{"formula": "CoSi as a non-crystalline solid", "case": "melt-quenched, begun with parallel moments", "xc": "DFT-PBEsol", "remark": "a learned potential made the glass", "rough fraction of the site-projected N(EF) on Co sites [%]": 94, "rough fraction of the site-projected N(EF) on Si sites [%]": 6}
{"formula": "TiN (100) (bare starting surface, added fluorine coverage 16.8 nm⁻²)", "case": "recoil ejection of TiF from the surface, kick along the outward normal to the group TiF as a whole, which has 5 Ti-N bonds to the surface and whose Ti lies 1.80 Å below the highest atom, 0.71 nm² cell at 0 K", "xc": "RPBE on r²SCAN geometries", "remark": "not checked against measurements", "neutral TiF removal energy at frozen geometry [eV]": 7.69}
{"formula": "clean Ir(111)", "case": "O atom (bonded to 3 Ir of the surface) of the adsorbed product of the step RuO4 → RuO3* + O*, coverage 0.98 per nm²", "xc": "r²SCAN ΔSCF on r²SCAN+rVV10 geometries", "remark": "not checked against measurements; the product may have lower forms", "O 1s binding energy shift relative to O bonded to Ru in gas-phase RuO4 (work function of the adsorbate-free surface added) [eV]": -3.67, "O 1s BE shift, initial-state part (adsorbate-free surface WF added, reference: O bonded to Ru in gas-phase RuO4) [eV]": -0.16, "O 1s BE shift due to final-state effects, referenced to O bound to Ru in RuO4 vapor (WF of the adsorbate-free surface added to the BE) [eV]": -3.51}
{"formula": "hydroxylated hexagonal La2O3(0001), with 10.0 OH per nm²", "case": "surface O atom (bonded to H and 2 La, and to Zr of the adsorbate; level with the adsorbate-free surface's top heavy atom) beside the adsorbed product of the step O-H* + O-Zr(NMe2)3* → (O)2Zr(NMe2)2* + HNMe2 (earlier: Zr(NMe2)4 binds at O-H and loses NMe2 as HNMe2), coverage 0.83 per nm²", "xc": "PBEsol ΔSCF on r²SCAN+rVV10 geometries", "remark": "its lab check passed, but had no case like this; one of several forms of this termination; the surface is metastable, as it has a lower form; the product may have lower forms; a little less sure, as it converged slowly", "O 1s binding energy (referenced to the vacuum level of the adsorbate-free surface, calibrated to one measured line) [eV]": 534.77}
{"formula": "silicon-I", "case": "substitutional gold neighboring substitutional aluminum (AuSi–AlSi), charge 0, spin 1, about C3v symmetry, nucleus: Si with 4 Si at 2.34 to 2.36 Å, 3.91 Å from the atom with the most spin, mean of 6 alike", "xc": "hybrid DFT (HSE06)", "remark": "the ground state is unsure", "Voronoi spin population of the atom [electrons]": 0.035, "s-projected spin magnetization within the atom's PAW sphere [electrons]": 0.001, "p-orbital spin population in the atom's PAW sphere [electrons]": 0.011, "d-orbital spin population in the atom's PAW sphere [electrons]": 0.003}
{"formula": "reaction AlH3(N(CH3)3)* → AlH3* + N(CH3)3* on Al/Rh-terminated RhAl(110) precovered with 15.8 Rh per nm²", "case": "1.01 nm² cell", "xc": "harmonic transition-state theory on RPBE//rev-vdW-DF2", "remark": "only an estimate, as no saddle converged; may be too fast, as any rise to the separated fragments isn't counted", "log₁₀ of the surface reaction probability per collision from the gas phase at 300 °C": 0.0}
{"formula": "a-SiO2 (4.1 OH/nm²)", "case": "band of the Si-O stretch of OH bonded to Si (mixed with the motion of the slab's own bonds; the 2nd highest in wavenumber of 3 such; 3 modes per cell) at the reacting site after the step O-H* + O-Ru(C5H5)* → (O)2Ru* + CpH (earlier: RuCp2 binds at O-H and loses Cp as CpH), 1.5 nm² cell", "xc": "rev-vdW-DF2", "remark": "not checked against measurements; one small patch, and a learned potential made the glass; the product may have lower forms", "IR intensity per cell with the field normal to the surface [km/mol]": 30}
{"formula": "gas-phase dissociation Zr(NMe2)3(O2CH) → Zr(NMe2)2(O2CH) + NMe2", "xc": "ωB97M-V//ωB97X-D3(BJ)", "remark": "not checked against measurements", "bond dissociation energy (BDE) at 0 K [eV]": 3.77}
{"formula": "slab of GaN with SiO2-covered polar faces", "case": "Si atom (bonded to 3 O at 1.58 to 1.60 Å and 1 H at 1.60 Å; bonded to the added H; 1.9 Å into the amorphous SiO2 from the interface at the Ga face (0001) of GaN) at an O vacancy with added H (charge +1; 0.9 Å into the amorphous SiO2 from the interface at the Ga face (0001) of GaN) in a stack", "xc": "r²SCAN ΔSCF on HSE06 geometries", "remark": "atoms' shifts narrowly missed their lab check; one small model of the interface; the frozen core made Si's shifts 12% too large in test molecules", "Si 2p CLS vs. the same atom with the defect absent [eV]": 0.71}
{"formula": "clean Mo(110)", "case": "band of the umbrella of CH3 bonded to Mo and Si (mixed with the antisymmetric deformation of CH3 bonded to Mo and Si; 3 modes per cell) at the reacting site after the step SiMe3(NMe2) → SiMe3* + NMe2*, 1.1 nm² cell", "xc": "r²SCAN+rVV10", "remark": "not checked against measurements; the product may have lower forms", "IR intensity per cell with the field normal to the surface [km/mol]": 1.9}
{"formula": "an extra Co atom in amorphous MgAl2O4", "case": "charge 0, mean over cells", "xc": "PBEsol on r²SCAN geometries", "remark": "not checked against measurements; a learned potential made the glass; an electronic state is unsure; charge or spin leaves the guest in some cells", "migration barrier over 10 Å from the lowest-energy site [eV]": 2.05}
{"formula": "ferroelectric LiNbO3", "sg": "R3c", "case": "interstitial Ag", "xc": "hybrid DFT (HSE06)", "remark": "this charge state isn't settled", "Ag–O nearest-neighbour bond length for charge +5 [angstrom]": 1.97, "Ag–O nearest-neighbour bond length for charge +4 [angstrom]": 2.00}
{"formula": "Pt(111)/a-SiO2/Pt(111)", "case": "Si atom (bonded to 4 O at 1.62 to 1.63 Å; 3.0 Å into the amorphous SiO2 from the electrode's outer plane) in a stack", "xc": "PBEsol ΔSCF on r²SCAN geometries", "remark": "atoms' shifts narrowly missed their lab check; one small model of the interface; the stack has a lower, rebuilt form; the oxide's binding energies are probably too high", "Si 2p CEBE (zero at EF, scale calibrated to one measured line) [eV]": 102.08}
{"formula": "β-Si3N4(0001) (NH2: 6.0 nm⁻², NH: 6.0 nm⁻²)", "case": "band of the bend of CH bonded to two C and Ru (mixed with the wag of CH2 bonded to two C; the 2nd highest in wavenumber of 7 such; one mode per cell) at the reacting site after the step Ru(chd)(CO)3 → Ru(chd)(CO)2* + CO (chd = 1,3-cyclohexadiene), 1.5 nm² cell", "xc": "rev-vdW-DF2", "remark": "such values missed their lab check in r2SCAN+rVV10; the product may have lower forms", "wave number (harmonic) [cm^-1]": 1312}
{"formula": "NiSi2", "sg": "Fm-3m", "case": "Cr on Ni's site", "xc": "RPBE on r²SCAN geometries", "remark": "not checked against measurements", "dissolution energy of Cr with elemental bulk Cr and Ni as reference states [eV]": 0.78}
{"formula": "Al(C2H5)I2 adsorbate on Al/Cu-terminated η2-CuAl(001) slab (axes b < c < a)", "xc": "RPBE//rev-vdW-DF2", "remark": "the same calculation in rev-vdW-DF2 missed its lab check", "binding energy to the surface (negative if bound) [eV]": -1.28, "formation energy (reference phases: Al(s), CH4(g), HI(g), H2(g)) [eV]": -1.60}